r2SCAN+rVV10 gives SrSiN₂ (I-42d, No. 122) a formation energy of -1.40 eV per atom.

r²SCAN gives the Sc-Au-Zn compound ScAu₄Zn (P-1, No. 2) a lattice parameter a of 3.582 angstrom, a lattice constant b of 5.008 angstrom, a c of 6.591 angstrom, a theoretical density of 14.24 g/cm³, an average nearest-neighbor distance of 2.767 angstrom and a mean nearest-neighbour (NN) distance of scandium for a coordination number of 10 of 2.883 angstrom.

WC gives the Ti-Ga-Al compound TiGa₂Al (I4/mmm, No. 139) a computed E_g of 0.00 eV.

r²SCAN gives CdZn5S4Se2 (P3m1) (at 1 GPa) a cell volume per atom of 21.2 Å3/atom.

HISS gives LiCuHgSiS₄ (I-4, No. 82) a m_e* of 0.26 m_e.

Stillinger-Weber (force field) gives Zn5S2SeTe2 (R3m) (+1% uniaxial strain along [1-100]) a strain energy of 0.879 meV atom⁻¹ and a uniaxial stress (tension positive) of 1.160 GPa.

HISS+SOC predicts that Si₃Ge₃N₈ (R-3m, No. 166) (in the Zr₃Si₃N₈ lattice) has a computed min. direct gap of 3.080 eV.

r²SCAN gives Cs3Rb2CuSb2 (R-3m) (+1.5% shear strain between [0001] and [11-20]) a lowest zone-center optical phonon frequency (negative if imaginary) of 32.24 cm-1, a direction-averaged optical dielectric constant of 6.066 and a static refractive index n(0) averaged over directions of 2.463.

MACE-MPA-0 (machine-learned potential) predicts that the Mg-Pt-Pd compound Mg₂PtPd (P4/mmm, No. 123) (remark: doubtful: it relaxed to a cell whose proportions differ from the given one's by over 8%) has a formation energy of -0.80 eV per atom.

WC predicts that the Ca-Ni-Pb compound CaNiPb (P4/nmm, No. 129) has a stiffness matrix element C33 of 96.30 GPa, a stiffness matrix element C44 of 13.11 GPa, a Poisson's ratio from the Hill-averaged bulk and shear moduli of 0.340, a longitudinal sound speed in the polycrystalline material of 3.520 km/s, an isotropic aggregate V_S of 1.734 km/s and a Debye temperature (elastic) of 205.9 K.

HSE gives SrCO₃ (C2/m, No. 12) a computed min. direct gap of 6.206 eV.

PBEsol+DMFT predicts that thallium cadmium rhodium chloride (TlCdRhCl₆) (P312, No. 149) (-1% biaxial strain parallel to (10-10)) has a long-time d-shell moment in the paramagnet (maximum over sites) of 0.052 μ_B and a largest unscreened (instantaneous) d-shell local moment of 1.093 μ_B.

LDA predicts that aluminum niobium gallium antimonide (AlNb₂GaSb₂) (P-4m2, No. 115) has a density of states within about 0.2 eV of the Fermi energy of 0.490 states/eV per atom.

r²SCAN gives the Ta-Nb compound Ta₅Nb₂ (R-3m, No. 166) a cell volume per atom of 18.0 Å3/atom.

RS-DDH gives magnesium hafnium oxide (Mg₂HfO₄) (C2/m, No. 12) a computed E_g of 6.65 eV.

r²SCAN gives YInSc2B2N6 (Cm) a theoretical density of 4.867 g/cm³, an average nearest-neighbor distance of 1.832 angstrom, a lattice parameter a of 10.85 angstrom, a lattice constant b of 3.042 angstrom, a c of 8.439 angstrom and an interaxial angle β in the conventional cell of 102.1 °.

HSEsol predicts that Ru₆Zn₄SiGe (C2/m, No. 12) has a density of states within about 0.4 eV of the Fermi energy of 0.703 states/eV per atom and an enthalpy of mixing ΔH_mix from the Cmmm end members Ru₃Zn₂Si and Ru₃Zn₂Ge of 1.929 meV atom⁻¹.

r²SCAN gives scandium copper oxide (ScCuO₂) (C2/m, No. 12) an average κ_L at 300 K of 29.16 W/m-K and a mean phonon thermal conductivity κ_ph at 300 K, excluding phonon-isotope scattering of 29.77 W/m-K.

DD-r2SCANH+SOC gives CaMgSbCl (R-3m, No. 166) (in the CaMgAsCl lattice) a computed min. direct gap of 2.836 eV.

WC predicts that CoPd2In2 (P3m1) has a computed E_g of 0.00 eV.

r2SCAN+D3(BJ)-ATM gives aluminum tungsten oxide (Al₆WO₁₂) (R-3, No. 148) (remark: doubtful) a m_e* of 6.52 m_e.

LDA predicts that zirconium palladium silicide (ZrPdSi₂) (R-3m, No. 166) has a density of states within about 0.2 eV of the Fermi energy of 0.257 states/eV per atom and an average band velocity magnitude at E_F of 5.112 10⁵ m/s.

r²SCAN predicts that Pb₅Sn₂S₅Se₂ (R3m, No. 160) (remark: without LO-TO splitting) has a highest optical phonon frequency at Γ of 235 cm-1.

GGA-PBEsol predicts that copper indium cobalt selenide (Cu₂InCoSe₄) (I-42m, No. 121) has a formation energy of -0.24 eV per atom.